| compound | symmetry | case | functional | remark | result |
|---|---|---|---|---|---|
| TiRu2PtAl2 | Cmmm | - | optB88-vdW | - | lowest Γ-point phonon frequency excluding acoustic modes (imaginary reported as negative) 109.8 cm-1 |
| Nb2SnSSe5 | P3m1 | - | rVV10 | - | density of states N(E) averaged over approximately EF ± 0.2 eV 0.580 states/eV per atom; arithmetic mean of the Voigt and Reuss shear moduli 22.87 GPa; aggregate Young's modulus Y (VRH) 57.67 GPa; second-order elastic constant C11 115.4 GPa; second-order elastic constant C12 29.09 GPa; second-order elastic constant C13 15.70 GPa |
| SrCa2Se3 | P-3m1 | - | r2SCAN | - | unit-cell parameter a 4.281 Å; lattice parameter c 10.49 Å; D_calc 4.035 g/cc; mean nearest-neighbour distance 3.010 Å |
| RbLi2H3 | Immm | - | r2SCAN+D4 | doubtful | electron effective mass m* 0.50 mₑ |
| SrMgZn2Ge2 | P-3m1 | -0.8% biaxial strain in the (0001) plane | SOGGA | - | atomic volume 19.8 Å³ per atom |
| kesterite Cu2ZnGeS4 | I-4 | -1.5% biaxial strain in the (110) plane | PBEsol | - | lowest Γ-point phonon frequency excluding acoustic modes (imaginary reported as negative) 76.40 cm-1 |
| Y2BiO2 | I4/mmm | - | mBEEF | - | density of states N(E) averaged over approximately EF ± 0.2 eV 0.113 states/eV per atom |
| MgWRh2 | P4/mmm | +1.5% biaxial strain in the (100) plane | PBEsol | - | density of states N(E) averaged over approximately EF ± 0.2 eV 0.647 states/eV per atom; average Fermi velocity 5.065 10⁵ m/s; average in-plane normal stress (+ tensile, − compressive) 4.647 GPa |